Calculated properties

Calculations on the TiAl(101)–HfO2(001) (baddeleyite type) interface with r2SCAN+rVV10 (remark: this method failed a lab check: a work of adhesion's change between two substrates) yield a W_sep of 1.86 J m-2, a work of adhesion Wad (at most 2γ_metal) of 1.86 J m-2 and a contact angle θ of 95 °. With r2SCAN+rVV10, we obtain for fluorite CaF2(111)/monoclinic As2Te3(100) a W_sep of 0.17 J m-2, a shortest interatomic distance across the interface of 3.09 Å and a dipole-induced potential shift at the interface of -0.09 eV. Calculations on trigonal Ge2As2Te5(0001)/apatite Ca5P3O12F(11-20) with r2SCAN+rVV10 yield a W_sep of 0.31 J m-2, a shortest interatomic distance across the interface of 2.68 Å and a dipole-induced potential shift at the interface of 0.29 eV. Calculations on the Cu(111)–Mo-terminated cubic perovskite-structured SrMoO3(001) interface with r2SCAN+rVV10 yield a W_sep of 1.68 J m-2, a work of adhesion Wad (at most 2γ_metal) of 1.68 J m-2, a contact angle θ of 95 ° and an interface spacing of 2.43 Å. With r2SCAN+rVV10, we obtain for Cu3Au(111) on Mo2C(110) (ζ-Fe2N structure) a W_sep of 3.27 J m-2, a work of adhesion Wad (at most 2γ_metal) of 3.26 J m-2, a contact angle θ of 0 ° and an interface spacing of 1.77 Å. With r2SCAN+rVV10, we obtain for Pm-3m SrTiO3(110) on P21/c La2Si2O7(011) a W_sep of 0.89 J m-2, a shortest interatomic distance across the interface of 2.39 Å and a dipole-induced potential shift at the interface of 0.18 eV. Calculations on cubic RbI(110)/cubic Bi4Si3O12(110) with r2SCAN+rVV10 yield a W_sep of 0.59 J m-2, a shortest interatomic distance across the interface of 2.73 Å and a dipole-induced potential shift at the interface of -0.74 eV. With r2SCAN+rVV10, we obtain for bcc Mo(110)/cubic Sr3SnO(110) a W_sep of 1.33 J m-2, a shortest interatomic distance across the interface of 2.83 Å and a contact potential difference of 2.89 eV. Calculations on cubic MgPd(100)/trigonal BaMg2Bi2(10-11) with r2SCAN+rVV10 (remark: this method failed a lab check: work of separation) yield a W_sep of 1.67 J m-2. Calculations on cubic YPt3(110)/cubic Mo3Ga(110) with r2SCAN+rVV10 yield a W_sep of 5.47 J m-2, a shortest interatomic distance across the interface of 2.57 Å and a contact potential difference of 0.93 eV. Calculations on Fm-3m NaF(100) on P21 HfZrO4(001) [ferroelectric hafnia (100)] with r2SCAN+rVV10 yield a W_sep of 0.83 J m-2, a shortest interatomic distance across the interface of 2.17 Å and a dipole-induced potential shift at the interface of -2.63 eV. Calculations on marcasite-type NiSb2(101)/cubic RbF(100) with r2SCAN+rVV10 (remark: this method failed a lab check: work of separation) yield a W_sep of 0.21 J m-2. Calculations on the Zn(0001)–zircon-structured HfSiO4(100) interface with r2SCAN+rVV10 (remark: this method failed a lab check: a work of adhesion's change between two substrates) yield a W_sep of 0.53 J m-2, a work of adhesion Wad (at most 2γ_metal) of 0.53 J m-2 and a contact angle θ of 95 °. With r2SCAN+rVV10, we obtain for P42/mnm SnO2(100) on Fm-3m ScN(100) a W_sep of 1.51 J m-2, a shortest interatomic distance across the interface of 2.05 Å and a dipole-induced potential shift at the interface of 2.50 eV. Calculations on bilayer MgAsSe3 with r2SCAN+rVV10 (remark: this method failed a lab check: work of separation) yield a work of separation W_sep of 0.247 J m-2. Calculations on cubic RhSi(100)/WC-type MoP(10-10) with r2SCAN+rVV10 yield a W_sep of 2.38 J m-2, a shortest interatomic distance across the interface of 2.24 Å and a contact potential difference of -0.81 eV. Calculations on Fd-3m Ge(111) on P-421m BaS3(101) with r2SCAN+rVV10 yield a W_sep of 0.96 J m-2, a shortest interatomic distance across the interface of 2.17 Å and a dipole-induced potential shift at the interface of 0.56 eV. With r2SCAN+rVV10, we obtain for P43212 Y2Ge2O7(100) on C2/c Y2SiO5(10-1) a W_sep of 1.68 J m-2, a shortest interatomic distance across the interface of 1.90 Å and a dipole-induced potential shift at the interface of 1.14 eV. With r2SCAN+rVV10, we obtain for tetragonal AlGaAs2(100) [zincblende (110)]/cubic CrN(100) a W_sep of 1.05 J m-2, a shortest interatomic distance across the interface of 1.95 Å and a dipole-induced potential shift at the interface of 1.11 eV. With r2SCAN+rVV10, we obtain for P63/m Nb3S4(10-10) on Cmcm NbB(010) a W_sep of 3.10 J m-2, a shortest interatomic distance across the interface of 2.38 Å and a contact potential difference of 1.06 eV. With r2SCAN+rVV10, we obtain for fcc Cu(111)/bcc W(111) a W_sep of 3.67 J m-2, a shortest interatomic distance across the interface of 2.39 Å and a contact potential difference of 0.58 eV. With r2SCAN+rVV10, we obtain for Cmcm ZrSi2(001) on Amm2 SrNb6O16(010) (remark: this method failed a lab check: work of separation) a W_sep of 1.69 J m-2. Calculations on hexagonal LaCu2(10-11)/cubic YIr2(100) with r2SCAN+rVV10 yield a W_sep of 3.06 J m-2, a shortest interatomic distance across the interface of 2.46 Å and a contact potential difference of -1.49 eV. With r2SCAN+rVV10, we obtain for the TiN(001)–wurtzite-structured AlN(11−20) interface (remark: this method failed its lab check) a W_sep of 1.30 J m-2, a work of adhesion Wad (at most 2γ_metal) of 1.30 J m-2 and a contact angle θ of 106 °. Calculations on the La(001)–wurtzite-structured GaN(11−20) interface with r2SCAN+rVV10 (remark: this method failed its lab check) yield a W_sep of 2.85 J m-2, a work of adhesion Wad (at most 2γ_metal) of 1.68 J m-2 and a contact angle θ of 0 °. Calculations on Pmc21 AlGaN2(100) [wurtzite (11-20)] on Pbca HfO2(010) with r2SCAN+rVV10 yield a W_sep of 4.85 J m-2, a shortest interatomic distance across the interface of 1.76 Å and a dipole-induced potential shift at the interface of -0.80 eV. Calculations on orthorhombic MgTe2O5(110)/tetragonal CdSiAs2(101) with r2SCAN+rVV10 yield a W_sep of 0.39 J m-2, a shortest interatomic distance across the interface of 2.31 Å and a dipole-induced potential shift at the interface of -0.15 eV. With r2SCAN+rVV10, we obtain for hexagonal Pt2B(0001)/cubic ScPt3(111) a W_sep of 3.84 J m-2, a shortest interatomic distance across the interface of 2.86 Å and a contact potential difference of 0.40 eV. Calculations on hcp Tl(10-11)/tetragonal Co2B(101) with r2SCAN+rVV10 yield a W_sep of 1.95 J m-2, a shortest interatomic distance across the interface of 2.60 Å and a contact potential difference of -0.78 eV. With r2SCAN+rVV10, we obtain for the Co(0001)–rock salt-structured NaF(110) interface (remark: this method failed a lab check: a work of adhesion's change between two substrates) a W_sep of 0.58 J m-2, a work of adhesion Wad (at most 2γ_metal) of 0.58 J m-2 and a contact angle θ of 141 °. With r2SCAN+rVV10, we obtain for monoclinic Ni3Sn4(001)/rhombohedral Ni3Se2(10-11) a W_sep of 1.34 J m-2, a shortest interatomic distance across the interface of 2.35 Å and a contact potential difference of -0.18 eV. Calculations on Fd-3m CoAl2O4(110) on R3c BiFeO3(11-20) with r2SCAN+rVV10 yield a W_sep of 3.09 J m-2, a shortest interatomic distance across the interface of 1.80 Å and a dipole-induced potential shift at the interface of 0.50 eV.